Calculated properties

## O vacancy in amorphous Ga–Sn–Zn–O with a cation ratio Ga:Sn:Zn of 1:2:4, per-site values, averaged
HSE06 (relaxed in HSE06) results
remark: a learned potential made the glass; not checked against measurements; the RPA puts such levels lower in energy; some of its traps are shallow in r2SCAN, and may ionise in a larger cell
transition level below conduction band (+2/0): 0.02 eV
transition level below conduction band (+2/0, after any downhill hop at each charge): 0.01 eV
transition level below conduction band (+2/0, with both charges kept at one site): 0.24 eV

## fluorine substituting for oxygen in amorphous indium gallium oxide with In:Ga = 1:5, on a threefold-coordinated O site with Ga neighbors at 1.85, 1.85 and 1.89 Å in the pristine host
hybrid DFT (HSE06) results
remark: a learned potential made the glass; not checked against measurements; one site in one model; one of its charges may have a lower form; the ion has left its site, so it's more like an interstitial near a neutral vacancy; includes a lasting rearrangement of the glass
transition level below conduction band (+1/-1): -0.37 eV